Computed values

Q: What does RPBE give for pseudomorphic Os on Ag(110) (remark: the same calculation in r2SCAN+rVV10 missed its lab check on wetting; a layer relaxed to another structure in this method)?
A: The energy change per atom on transferring metal from its unstrained bulk to monolayer 2 is -0.33 eV.

Q: What does r²SCAN give for interstitial P in cubic BAs (in the q = -1 charge state)?
A: The on-site IFC of P (softest axis) is 9.6 eV/Å², the on-site force constant of P along the intermediate principal axis is 23.5 eV/Å² and the on-site IFC of P (stiffest axis) is 30.8 eV/Å².

Task: estimate the r2SCAN ΔSCF on r2SCAN+rVV10 geometries result for a Cl atom (bonded to Al; accepting an H bond from O) of intact adsorbed AlMe2Cl on (111)-oriented TiN with O on every N site of the next growth layer and H attached to one of every three such O atoms (1.08 nm⁻² coverage) (remark: not checked against measurements; an idealized termination; the hole is probably overscreened in this small cell).
Answer: core-level Cl 2p3/2 binding-energy shift (relative to Cl bonded to Al in gaseous AlMe2Cl, after adding the adsorbate-free surface's work function) -2.76 eV and final-state (screening) part of the Cl 2p3/2 shift (relative to Cl bonded to Al in gaseous AlMe2Cl, after adding the adsorbate-free surface's work function) -1.57 eV

Task: estimate the PBEsol ΔSCF on r2SCAN+rVV10 geometries result for a Si atom (bonded to 4 O) of intact adsorbed Si(OEt)4 on bare Si(100), with buckled dimers (p(2×2)) (coverage 0.85 per nm²) (remark: not checked against measurements; at best metastable, as a reacted form is lower).
Answer: core-level Si 2p3/2 binding-energy shift (relative to Si bonded to 4 O in gaseous Si(OEt)4) 0.78 eV

Task: estimate the r²SCAN result for Ru interstitial in hydrogenated amorphous silicon carbonitride (a-SiCN:H, 21 at.% H) (charge state q = +1, lowest-energy site per supercell, averaged over supercells) (remark: the glass is a bond-switching model; the guest binds to a flaw of the glass in some cells).
Answer: electrons lost by Ru according to Bader charge analysis 0.31 e and total magnetic moment 1 μB

Task: estimate the RPBE result for Pt adatom on Ru(2 ML)/Pt(111), pseudomorphic (remark: the same calculation in r2SCAN+rVV10 missed its lab check on metal adatoms; the added element's arrangement is assumed).
Answer: Ead, free-atom reference (negative for exothermic adsorption) -4.723 eV

Q: What does r2SCAN+rVV10 give for the reaction HfCl4 → HfCl3* + Cl* at a full inhibitor layer of butanethiol (bound by BuSH → C4H9* + S* + ½ H2; 2.7 per nm²), less one molecule per cell, on clean W(110) surface (1.48 nm² supercell) (remark: not checked against measurements)?
A: The E(adsorbed products) − E(separated reactants) is -2.66 eV.

Q: What does transition-state theory on r2SCAN+rVV10 give for the reaction SiMe2Cl2 → SiC2H6* + Cl* + Cl* (in which further bonds part too; SiMe2Cl2 = dichlorodimethylsilane) on clean Ru(0001) surface (1.01 nm² supercell, gas pressure 10 Pa) (remark: this method missed its lab check on sticking probabilities; other bonds change too; with estimated vibrations)?
A: The log10 of the site-normalised net rate (s⁻¹) at 150 °C, parallel reactions not considered is 4.0, the log10 of the site-normalised net rate (s⁻¹) at 250 °C, parallel reactions not considered is 3.3, the log10 of the site-normalised net rate (s⁻¹) at 350 °C, parallel reactions not considered is 2.9 and the log10 of the site-normalised net rate (s⁻¹) at 450 °C, parallel reactions not considered is 2.5.

Q: What does r2SCAN with semicore states give for a Ga atom (bonded to 4 O at 1.77 to 1.89 Å) in InGaZnO4 (amorphous) (pristine structure from quench run 8) (remark: such values missed their lab check; a learned potential made the glass)?
A: The nuclear quadrupole coupling constant C_Q of ⁷¹Ga is -29.7 MHz.

Task: estimate the r2SCAN with HSE06 band edges result for interstitial B in hafnon (HfSiO4) (remark: a lower state may be missing; a charge may not be stable).
Answer: 0–0 transition energy for hole capture starting from charge state -2 5.81 eV, structural relaxation energy after a defect of charge -2 captures a hole 1.61 eV and emission linewidth at 300 K for hole capture by the -2 charge state 0.83 eV

Task: estimate the harmonic transition-state theory on rev-vdW-DF2 result for the elementary step O2* → 2O* on Ir(111) in the presence of 1.9 CH2CHCH2* per nm² (surface cell area 1.03 nm²) (remark: this method missed its lab check on clean surfaces' barriers; any barrier to entering the layer is left out).
Answer: log10 of the reactive sticking coefficient at 300 °C, neglecting site blocking by the layer 0.0

Task: estimate the r2SCAN+rVV10 result for Au grown pseudomorphically on W(110) (θ = 1 ML).
Answer: work function Φ 5.02 eV, shortest interfacial bond length to substrate W 2.86 angstrom, q_Bader per atom (first layer) -0.31 e, layer-resolved Hirshfeld spin moment per atom of the top layer, absolute value 0.00 μB and d-band centre of the outermost atomic layer, referenced to the Fermi energy -4.30 eV

Task: estimate the ωB97M-V with measured sublimation enthalpies result for the reaction 2 Zn(C2H5)2(g) + MoO2I2(g) → Mo(s) + 2 Zn(C2H5)I(g) + C2H4(g) + 2 CO(g) + 3 H2(g) (remark: this method missed its lab check).
Answer: heat of reaction at 298 K (ΔH) 0.17 eV

Q: What does HSE give for interstitial H adjacent to interstitial H in quartz (SiO2) (P3221) (charge -1, spin 1/2, about C2 symmetry, nucleus: O with 2 Si at 1.61 Å, 3.07 Å from the atom with the most spin, mean of 2 alike) (remark: this charge is never the stable one)?
A: The ¹⁷O principal hyperfine coupling constant (smallest in magnitude) is -0.62 MHz, the oxygen-17 hyperfine interaction tensor eigenvalue with the middle absolute value is -0.64 MHz, the largest-magnitude principal value of the ¹⁷O hyperfine tensor is -2.49 MHz and the core contribution to the ¹⁷O Fermi contact term is 0.32 MHz.

Q: What does LAK on r2SCAN geometries give for a Zn atom (bonded to 4 O; 2.04 Å from the defect) at an O vacancy (charge +2; the missing O was bonded to 4 Zn; nearest metals Zn at 2.0 Å, Zn at 2.1 Å, Zn at 2.2 Å, Zn at 2.8 Å and Zn at 3.3 Å) in amorphous InGaZnO_x (In/Ga/Zn molar ratio 1/1/4) (remark: such values missed their lab check; a learned potential made the glass)?
A: The electric quadrupole interaction constant C_Q(⁶⁷Zn) is -14.2 MHz.

Task: estimate the scalar-relativistic PBE0 result for a free pair of neutral zinc and ruthenium atoms (lowest state found, E(AB) − E(A) − E(B)) (remark: not checked against measurements).
Answer: interatomic potential energy U(r) at r = 0.3 Å 8351.0 eV, interatomic potential energy U(r) at r = 0.35 Å 5611.5 eV, interatomic potential energy U(r) at r = 0.4 Å 3882.8 eV, interatomic potential energy U(r) at r = 0.45 Å 2784.6 eV, interatomic potential energy U(r) at r = 0.5 Å 2044.9 eV and interatomic potential energy U(r) at r = 0.6 Å 1068.4 eV

Q: What does B2GP-PLYP-D3(BJ)//ωB97X-D3(BJ) give for the gas-phase dissociative ionization e⁻ + Si(NH2)(NMe2) → Si(NH2)⁺ + NMe2 + 2 e⁻ (remark: not checked against measurements)?
A: The 0 K thermochemical limit for the reaction is 10.53 eV.

Task: estimate the scalar-relativistic MP2 result for a free pair of neutral strontium and mercury atoms (lowest state found, E(AB) − E(A) − E(B)) (remark: not checked against measurements).
Answer: interatomic potential energy U(r) at r = 1.6 Å 25.39 eV, interatomic potential energy U(r) at r = 1.8 Å 13.39 eV, interatomic potential energy U(r) at r = 2 Å 7.315 eV, interatomic potential energy U(r) at r = 2.2 Å 4.164 eV, interatomic potential energy U(r) at r = 2.4 Å 2.248 eV and interatomic potential energy U(r) at r = 2.6 Å 1.165 eV

Task: estimate the r2SCAN with a full core hole result for an O atom (neighbours Zn at 1.89 Å (which has 4 O), Zn at 1.99 Å (5 O), In at 2.15 Å (5 O), In at 2.39 Å (4 O); 3.57 Å from the defect) at an O vacancy (charge 0; the missing O was bonded to 2 In and 1 Ga; nearest metals In at 1.7 Å, In at 1.9 Å, Ga at 2.3 Å, In at 3.3 Å and In at 3.7 Å) in amorphous InGaZnO_x (In/Ga/Zn molar ratio 3/1/2) (remark: such values missed their lab check; a learned potential made the glass; it may ionize in a larger cell).
Answer: shift in the O K-edge absorption threshold with respect to the same atom without the defect -0.13 eV and O K-edge absorption centroid shift relative to the same atom without the defect 0.05 eV

Q: What does LAK on r2SCAN geometries give for an O atom (bonded to 3 In; 3.28 Å from the defect) at an O vacancy holding one H (charge +1; as H on metal; the missing O was bonded to 1 In and 2 Ga; nearest metals Ga at 1.7 Å, In at 2.0 Å, Ga at 2.8 Å, Ga at 2.9 Å and Ga at 3.3 Å) in amorphous InGaZnO_x (In/Ga/Zn molar ratio 2/3/1) (remark: such values missed their lab check; a learned potential made the glass)?
A: The C_Q(¹⁷O) is 2.73 MHz.

Task: estimate the LC-ωPBE-D3(BJ)/SMD//B3LYP-D4 result for attack by two HF(aq) on the SiN_x model cluster Si(OH)3-NH2 with rupture of the Si–N bond (3 additional explicit water molecules, 1 M preassociated etchant, associative pathway) (remark: this method missed its lab check; ωB97M-V's Si-N barriers are far below those from measured etch rates).
Answer: effective activation Gibbs energy at 25 °C (maximum rise above the lowest preceding minimum, reactants included) 22.0 kJ/mol and log10 of the Eyring rate constant per bond (s⁻¹) at 25 °C and 1 M preassociated etchant 8.9

Task: estimate the ωB97M-V/SMD//B3LYP-D4 result for the second transition state in the aqueous cleavage of the Si-Si bond of Si(SiH3)F2-SiH3 (a cluster model of silicon) by water (helped by H3PO4) (3 further explicit waters, etchant at 1 mol/L, associative path; at this point: Si-Si breaks and 2 H transfers).
Answer: Si–Si(leaving group) Wiberg bond index 0.15, IAO charge on the central Si atom 1.57 e and partial charge on the leaving silicon from intrinsic atomic orbital analysis -0.25 e

Q: What does HSE give for Rh replacing Si in zinc-blende Si0.5Ge0.5 (F-43m) (chemically ordered alloy, most stable configuration at every charge state) (remark: not checked against measurements)?
A: The ΔV_rel (q = +1, EF = EV) is -1.2 Å³, the V_rel (q = +1, EF = CBM) is -4.0 Å³, the dE_f/dε_∥ ((001) biaxial strain, tension positive, charge state +1, EF = E_VBM) is 8 meV/% and the linear coefficient of E_f(ε) for uniaxial stress in the [110] direction, ε > 0 in tension, charge state +1, εF at the VBM is 4 meV/%.

Task: estimate the ωB97X-D3(BJ) result for gaseous ZnH(CF3)⁻ (doublet, anion of: hydrido(trifluoromethyl)zinc).
Answer: r(Zn-H) 1.629 angstrom, r(Zn-C) 2.113 angstrom and C-Zn-H bond angle 120 deg